First-principles data

- Pb5ZnSeTe5 in P3m1: WC (remark: doubtful: it includes the strain energy of another functional's geometry) formation energy per atom -0.32 eV atom⁻¹
- Sn6Cu3Ag2Pd in P3m1, trigonal: PBEsol volume 19.9 Å^3/atom
- Ag2GeSSe2 in Cmc2_1, orthorhombic: r²SCAN computed lowest direct bandgap 0.697 eV
- KVCl6 in F-43m: rSCAN (remark: doubtful: it includes the strain energy of another functional's geometry) formation energy per atom -1.45 eV atom⁻¹
- RhCs3F6 in C2/m, monoclinic, +1% axial strain in the [010] direction: PBEsol volume 21.0 Å^3/atom
- Sb4S3Se2Te in P3m1, trigonal, ε = +1.5% along [1-100], all other strain components zero: HSE06+D3 computed band gap 0.66 eV
- C8H4N2 in P21/c, at 4.5 GPa: SCAN0 computed lowest direct bandgap 4.541 eV
- MgHg2Zn2Te5 in R3m, R3m order with 21% unlike pairs: r²SCAN total energy minus that of the R3m configuration in which 43% of pairs are unlike 0.170 meV atom⁻¹
- NbW4Si3C8 in P3m1: r²SCAN DOS near E_F (about ±0.4 eV) 0.439 states/eV per atom
- ZnTl3AsSe4 in P1, -0.5% biaxial strain in the (001) plane: r²SCAN E_strained − E_unstrained 0.291 meV atom⁻¹, half-trace of the in-plane stress tensor (compression negative) -0.275 GPa
- 1T-PtSe2 in P-3m1, +1.12% shear strain between [1-100] and [11-20]: LAK DOS near E_F (about ±0.2 eV) 0.097 states/eV per atom
- Pt6WNb in P4/mmm, tetragonal: MACE-MPA-0 (machine-learned potential) B_0 257 GPa
- Al2Ga3InN6 in C222, orthorhombic: PBEsol volume 11.7 Å^3/atom
- Mn6GaGe in P4/mmm: r²SCAN+rVV10 DOS near E_F (about ±0.2 eV) 0.620 states/eV per atom, spin polarization near E_F -19.33 %, maximum local spin moment 3.793 μ_B
- beta-gallium sesquiselenide, ε = +2% along [001], all other strain components zero: r²SCAN directionally averaged hole effective mass (harmonic mean) 0.429 m₀, E_strained − E_unstrained 2.448 meV atom⁻¹, stress along the uniaxial loading direction (positive for tension) 1.656 GPa
- Cs2Te3 in Cmc2_1, orthorhombic, -2% axial strain in the [100] direction: HSE06@PBE computed band gap 1.10 eV